Calculated properties

transition-state theory on rev-vdW-DF2//r2SCAN+rVV10 predicts that tricarbonyl(trimethylenemethane)ruthenium adsorbed on a full inhibitor layer of benzoic acid (bound by PhCOOH + OH* → C7H5O2* + H2O; 3.4 per nm²), less one molecule per cell, on amorphous SiO2 with 4.1×10¹⁴ OH/cm² (in-plane cell area 1.45 nm², pressure of the gas 10 Pa) (remark: not checked against measurements; one patch of a glass that a learned potential made; the slab has a lower form; with estimated vibrations) has a log10 θ_eq of the intact molecule at 250 °C, neglecting reactions of -7.2. RPBE//r2SCAN+rVV10 gives the reaction C8H20NSi* + H2O → SiMe2(nBu)(NMe2) + OH* at a full inhibitor layer of butyl(dimethylamino)dimethylsilane (bound by SiMe2(nBu)(NMe2) → SiC8H20N* + ½ H2; 2.0 per nm²) on W(110) (clean surface) (cell footprint 1.48 nm²) (remark: r2SCAN+rVV10 missed its lab check on layers' densities and losses) a reaction energy from the separated reactants to the adsorbed products of -0.55 eV, a ΔE_rxn (separated reactants → separated products) of -2.03 eV and an E_des of the gaseous product of -1.49 eV. optB88-vdW//r2SCAN+rVV10 gives the reaction Ru(tmm)(CO)3 → C7H5O3Ru* + H* (by C-H scission; Ru(tmm)(CO)3 = tricarbonyl(trimethylenemethane)ruthenium) at a full inhibitor layer of butylsilane (bound by SiH3(nBu) → SiC4H10* + H2; 6.3 per nm²), less one molecule per cell, on Ru(0001) (clean surface) (cell footprint 1.57 nm²) (remark: not checked against measurements; from a constrained structure, not a true saddle; the inhibitors move aside, over an unknown barrier; the reference layer relaxed to a lower form) a saddle-point energy relative to the isolated reactants of 4.77 eV, a barrier height measured from the adsorbed state of 5.34 eV and a transition-state energy difference between the inhibited and uninhibited surfaces (inhibited − uninhibited, each at its best site) of 7.49 eV. transition-state theory on r2SCAN+rVV10 gives the reaction Mo(NMe2)3* + H2 → MoH(NMe2)2* + HNMe2 on TiN(111), with a full layer of O in the places of the next N, and H on one O in three, carrying the product of O-H* + Mo(NMe2)4 → O-Mo(NMe2)3* + HNMe2 (in-plane cell area 0.93 nm², pressure of the gas 10 Pa) (remark: not checked against measurements; the precursor's own reaction is doubtful) a log10(r_net / s⁻¹) per site at 150 °C, competing reactions neglected of -16.7, a log10(r_net / s⁻¹) per site at 250 °C, competing reactions neglected of -13.0, a log10(r_net / s⁻¹) per site at 350 °C, competing reactions neglected of -10.4 and a log10(r_net / s⁻¹) per site at 450 °C, competing reactions neglected of -8.6. ωB97M-V//r2SCAN+rVV10 gives trichloro(cyclopentadienyl)hafnium adsorbed on a full inhibitor layer of acetylacetone (enol) (bound by Hacac + OH* → C5H7O2* + H2O; 3.3 per nm²) on amorphous HfO2 with 6.7×10¹⁴ OH/cm² (cell footprint 1.19 nm²) (remark: not checked against measurements; one patch of a glass that a learned potential made) a molecular adsorption energy (negative if bound) of -0.68 eV. transition-state theory on rev-vdW-DF2//r2SCAN+rVV10 gives tricarbonyl(trimethylenemethane)ruthenium adsorbed on a full inhibitor layer of aniline (bound by aniline → aniline*; 0.9 per nm²) on a-Al2O3 with 7.2 F/nm² (in-plane cell area 1.11 nm², pressure of the gas 10 Pa) (remark: not checked against measurements; one patch of a glass that a learned potential made; the slab has a lower form; with estimated vibrations) a log10 θ_eq of the intact molecule at 250 °C, neglecting reactions of -9.2. transition-state theory on optB88-vdW//r2SCAN+rVV10 gives the reaction C5H7N2* + H2 → IMe + H* at a full inhibitor layer of 1,3-dimethylimidazol-2-ylidene (bound by IMe → C5H7N2* + ½ H2; 3.4 per nm²) on Cu(111) (clean surface) (in-plane cell area 1.48 nm², pressure of the gas 10 Pa) (remark: r2SCAN+rVV10 missed its lab check on layers' densities and losses) an Arrhenius-form activation energy for release of the gaseous product from the surface at 250 °C of 1.22 eV and a log10 of the first-order rate constant for desorption of the gaseous product in s⁻¹ at 250 °C of 6.4.